DFT results

| crystal | space group | case | method | remark | heat of formation [eV/atom] |
|---|---|---|---|---|---|
| HfZnO$_3$ | R$\bar{3}$c, no. 167 | - | PBE | - | -2.68 |
| InTaS$_2$ | P$\bar{6}$m2, no. 187 | - | PBEsol | - | -0.94 |
| chalcopyrite MgGeAs$_2$ | - | - | LDA | doubtful: it includes the strain energy of another functional's geometry | -0.24 |
| ordered PdSi$_{0.5}$Ge$_{0.5}$ | P2$_1$/c, no. 14 | 2/2 superlattice | PBEsol | - | -0.56 |